Calculated properties

[r²SCAN with half a core hole] amorphous ternary oxide containing gallium and zinc in a mole ratio of 2 to 1, O atom (neighbours Ga at 1.81 Å (which has 4 O), Ga at 1.84 Å (4 O), Ga at 1.90 Å (5 O)), defect-free, melt-quenched sample 1, broadened by 1 eV, energy scale aligned to the experimental peak of ZnO (remark: such values missed their lab check; a learned potential made the glass): O K-edge onset energy (σ = 0.25 Mb) = 533.57 eV, intensity-weighted mean energy of the O K-edge absorption (528–548 eV) = 539.55 eV, energy of the 1st of 2 peaks in the oxygen K-edge X-ray absorption spectrum = 535.7 eV, position of the 2nd of 2 oxygen K-edge absorption peaks = 538.4 eV
[r²SCAN with a full core hole] amorphous InGaZnO4 (cooled at 3 K/ps), O atom (neighbours Ga at 1.83 Å (which has 4 O), Zn at 1.97 Å (5 O), In at 2.15 Å (5 O)), defect-free, quenched sample 6, 1 eV broadening, energy scale calibrated to ZnO's measured peak (remark: such values missed their lab check; a learned potential made the glass): O K-edge onset energy (σ = 0.25 Mb) = 532.02 eV, intensity-weighted mean energy of the O K-edge absorption (528–548 eV) = 538.50 eV, energy of the 1st of 2 peaks in the oxygen K-edge X-ray absorption spectrum = 535.3 eV, position of the 2nd of 2 oxygen K-edge absorption peaks = 543.0 eV
[r²SCAN with half a core hole] amorphous In-Zn oxide (In:Zn = 1:2), O atom (of a hydroxyl; neighbours Zn at 1.95 Å (which has 4 O), Zn at 1.99 Å (4 O), Zn at 2.04 Å (4 O); H at 1.030 Å; 1.03 Å from the defect) at interstitial H (charge +1; as a hydroxyl; nearest metals Zn at 2.4 Å, Zn at 2.6 Å, Zn at 2.6 Å, Zn at 2.6 Å and Zn at 2.7 Å), 1 eV broadening, energy scale calibrated to ZnO's measured peak (remark: such values missed their lab check; a learned potential made the glass; the structure isn't a minimum in HSE06): O K-edge onset energy (σ = 0.25 Mb) = 533.58 eV, intensity-weighted mean energy of the O K-edge absorption (528–548 eV) = 540.50 eV, energy of the 1st of 2 peaks in the oxygen K-edge X-ray absorption spectrum = 535.8 eV, position of the 2nd of 2 oxygen K-edge absorption peaks = 541.5 eV
[r²SCAN with a full core hole] amorphous ternary oxide containing indium and gallium in a mole ratio of 3 to 1, O atom (of a hydroxyl; neighbours In at 2.16 Å (which has 5 O), In at 2.36 Å (7 O), In at 2.47 Å (6 O); H at 0.979 Å; 0.98 Å from the defect) at interstitial H (charge +1; as a hydroxyl; nearest metals In at 2.7 Å, In at 2.7 Å, In at 2.8 Å, In at 2.9 Å and In at 3.0 Å), 1 eV broadening, energies calibrated against the measured ZnO peak (remark: such values missed their lab check; a learned potential made the glass; includes a lasting rearrangement of the glass): O K-edge onset energy (σ = 0.25 Mb) = 533.34 eV, intensity-weighted mean energy of the O K-edge absorption (528–548 eV) = 539.04 eV, energy of the 1st of 3 peaks in the oxygen K-edge X-ray absorption spectrum = 535.3 eV, position of the 2nd of 3 oxygen K-edge absorption peaks = 537.8 eV, energy of the 3rd of 3 peaks in the O K-edge XAS spectrum = 546.4 eV
[LAK with a full core hole on r²SCAN geometries] amorphous indium gallium zinc oxide with an atomic ratio of In:Ga:Zn = 3:2:1, O atom (neighbours Ga at 1.83 Å (which has 4 O), Zn at 2.00 Å (5 O), In at 2.38 Å (6 O), In at 2.38 Å (5 O); 2.33 Å from the defect) at an O vacancy (charge +2; the missing O was bonded to 1 In, 1 Ga and 2 Zn; nearest metals Ga at 2.3 Å, Zn at 2.3 Å, Zn at 2.5 Å, In at 2.6 Å and Zn at 3.1 Å), 1 eV broadening, energies calibrated against the measured ZnO peak (remark: such values missed their lab check; a learned potential made the glass): O K-edge onset energy (σ = 0.25 Mb) = 532.01 eV, intensity-weighted mean energy of the O K-edge absorption (528–548 eV) = 538.15 eV, energy of the 1st of 3 peaks in the oxygen K-edge X-ray absorption spectrum = 533.9 eV, position of the 2nd of 3 oxygen K-edge absorption peaks = 539.3 eV, energy of the 3rd of 3 peaks in the O K-edge XAS spectrum = 543.0 eV
[r²SCAN with half a core hole] amorphous In-Ga oxide (In:Ga = 1:2), O atom (neighbours Ga at 1.84 Å (which has 5 O), Ga at 1.85 Å (4 O), In at 2.15 Å (6 O)), defect-free, quenched sample 7, 1 eV broadening, energy scale calibrated to ZnO's measured peak (remark: such values missed their lab check; a learned potential made the glass): O K-edge onset energy (σ = 0.25 Mb) = 532.75 eV, intensity-weighted mean energy of the O K-edge absorption (528–548 eV) = 539.06 eV, energy of the 1st of 3 peaks in the oxygen K-edge X-ray absorption spectrum = 534.6 eV, position of the 2nd of 3 oxygen K-edge absorption peaks = 537.6 eV, energy of the 3rd of 3 peaks in the O K-edge XAS spectrum = 541.3 eV
[r²SCAN with a full core hole] amorphous In-Zn oxide (In:Zn = 5:1), O atom (of a hydroxyl; neighbours In at 2.13 Å (which has 6 O), In at 2.29 Å (5 O), In at 2.36 Å (6 O); H at 0.968 Å; 0.97 Å from the defect) at interstitial H (charge +1; as a hydroxyl; nearest metals In at 2.5 Å, In at 2.6 Å, In at 2.7 Å, In at 2.8 Å and In at 3.2 Å), 1 eV broadening, energy scale calibrated to ZnO's measured peak (remark: such values missed their lab check; a learned potential made the glass): O K-edge onset energy (σ = 0.25 Mb) = 533.06 eV, intensity-weighted mean energy of the O K-edge absorption (528–548 eV) = 539.46 eV, energy of the 1st of 2 peaks in the oxygen K-edge X-ray absorption spectrum = 535.2 eV, position of the 2nd of 2 oxygen K-edge absorption peaks = 541.2 eV
[r²SCAN with a full core hole] amorphous ternary oxide containing indium and gallium in a mole ratio of 1 to 5, O atom (neighbours Ga at 1.82 Å (which has 4 O), Ga at 1.89 Å (5 O), Ga at 2.04 Å (5 O)), sample from quench run 3, no defects, structurally rearranged to lower energy, line broadening of 1 eV, absolute energy scale set by the measured peak of ZnO (remark: such values missed their lab check; a learned potential made the glass): O K-edge onset energy (σ = 0.25 Mb) = 532.75 eV, intensity-weighted mean energy of the O K-edge absorption (528–548 eV) = 538.81 eV, energy of the 1st of 3 peaks in the oxygen K-edge X-ray absorption spectrum = 534.8 eV, position of the 2nd of 3 oxygen K-edge absorption peaks = 538.5 eV, energy of the 3rd of 3 peaks in the O K-edge XAS spectrum = 541.4 eV
[LAK with a full core hole on r²SCAN geometries] amorphous indium gallium zinc oxide with an atomic ratio of In:Ga:Zn = 2:3:1, O atom (neighbours Ga at 1.93 Å (which has 4 O), In at 2.16 Å (6 O), In at 2.18 Å (5 O), In at 2.41 Å (6 O)), defect-free, melt-quenched sample 2, broadened by 1 eV, energy scale aligned to the experimental peak of ZnO (remark: such values missed their lab check; a learned potential made the glass): O K-edge onset energy (σ = 0.25 Mb) = 531.80 eV, intensity-weighted mean energy of the O K-edge absorption (528–548 eV) = 538.61 eV, energy of the 1st of 2 peaks in the oxygen K-edge X-ray absorption spectrum = 533.6 eV, position of the 2nd of 2 oxygen K-edge absorption peaks = 538.2 eV
[r²SCAN with a full core hole] amorphous indium gallium zinc oxide with an atomic ratio of In:Ga:Zn = 2:1:1, O atom (neighbours Ga at 1.90 Å (which has 4 O), In at 2.12 Å (5 O), In at 2.29 Å (6 O), In at 2.32 Å (5 O)), defect-free, melt-quenched sample 5, broadened by 1 eV, energy scale aligned to the experimental peak of ZnO (remark: such values missed their lab check; a learned potential made the glass): O K-edge onset energy (σ = 0.25 Mb) = 532.23 eV, intensity-weighted mean energy of the O K-edge absorption (528–548 eV) = 538.27 eV, energy of the 1st of 2 peaks in the oxygen K-edge X-ray absorption spectrum = 533.7 eV, position of the 2nd of 2 oxygen K-edge absorption peaks = 538.6 eV
[r²SCAN with a full core hole] amorphous In-Ga-Zn oxide (In:Ga:Zn = 2:1:3), mean spectrum of 8 random O atoms, defect-free, quenched sample 5, 1 eV broadening, energy scale calibrated to ZnO's measured peak (remark: such values missed their lab check; a learned potential made the glass): O K-edge onset energy (σ = 0.25 Mb) = 532.12 eV, intensity-weighted mean energy of the O K-edge absorption (528–548 eV) = 538.55 eV, E_peak of the O K-edge absorption (single peak) = 534.4 eV
[r²SCAN with half a core hole] amorphous indium gallium zinc oxide with an atomic ratio of In:Ga:Zn = 1:3:2, O atom (neighbours Ga at 1.84 Å (which has 4 O), Ga at 1.84 Å (4 O), Zn at 1.99 Å (4 O)), defect-free, melt-quenched sample 8, broadened by 1 eV, energy scale aligned to the experimental peak of ZnO (remark: such values missed their lab check; a learned potential made the glass): O K-edge onset energy (σ = 0.25 Mb) = 532.64 eV, intensity-weighted mean energy of the O K-edge absorption (528–548 eV) = 539.28 eV, energy of the 1st of 3 peaks in the oxygen K-edge X-ray absorption spectrum = 535.1 eV, position of the 2nd of 3 oxygen K-edge absorption peaks = 539.4 eV, energy of the 3rd of 3 peaks in the O K-edge XAS spectrum = 544.2 eV
[r²SCAN with a full core hole] amorphous ternary oxide containing indium and zinc in a mole ratio of 1 to 5, O atom (neighbours Zn at 1.95 Å (which has 4 O), Zn at 1.96 Å (4 O), Zn at 2.06 Å (4 O), Zn at 2.10 Å (4 O)), defect-free, melt-quenched sample 2, broadened by 1 eV, energy scale aligned to the experimental peak of ZnO (remark: such values missed their lab check; a learned potential made the glass): O K-edge onset energy (σ = 0.25 Mb) = 532.10 eV, intensity-weighted mean energy of the O K-edge absorption (528–548 eV) = 538.37 eV, energy of the 1st of 4 peaks in the oxygen K-edge X-ray absorption spectrum = 534.6 eV, position of the 2nd of 4 oxygen K-edge absorption peaks = 536.9 eV, energy of the 3rd of 4 peaks in the O K-edge XAS spectrum = 543.8 eV, O K-edge XANES peak energy (peak 4 of 4) = 546.7 eV